First-principles data

According to GFN1-xTB (tight binding), wurtzite SiC (started as wurtzite) has a relative energy vs. the R3m polymorph of 28.69 meV atom⁻¹.